Calculated properties

Q: What does r2SCAN molecular dynamics give for the recoil ejection of O from the surface of fluorinated monoclinic HfO₂(1̄11) at a coverage of 18.3 F nm⁻² (outward normal impulse on the oxygen atom, bound to the surface via 4 hafnium neighbors and recessed 2.94 Å from the highest atom, 1.31 nm² simulation cell at 0 K) (remark: not checked against measurements; it probably has to squeeze past another atom; from the kinematics of one elastic head-on hit from behind, so not a sputtering threshold)?
A: The He ion energy at which the maximum energy transfer equals the threshold recoil energy is 29.0 eV, the Ne ion energy at which the maximum energy transfer equals the threshold recoil energy is 18.8 eV, the Ar ion energy at which the maximum energy transfer equals the threshold recoil energy is 22.7 eV, the Kr ion energy at which the maximum energy transfer equals the threshold recoil energy is 34.5 eV, the Xe ion energy at which the maximum energy transfer equals the threshold recoil energy is 47.9 eV and the threshold electron energy for knock-on ejection is 121 keV.